{"formula": "Ru(EtCp)2 adsorbed on Ru(10-15)", "xc": "rev-vdW-DF2", "shortest Ru(adsorbate)–Ru(surface) bond length [Å]": 2.68, "d_min(C–Ru), adsorbate C to surface Ru [Å]": 2.11, "d_min(H–Ru), adsorbate H to surface Ru [Å]": 1.89, "maximum C–C bond distance in the adsorbate [Å]": 1.53, "longest Ru-C bond length in the adsorbate [Å]": 2.32, "d(Ru–H) in the adsorbate [Å]": 1.89}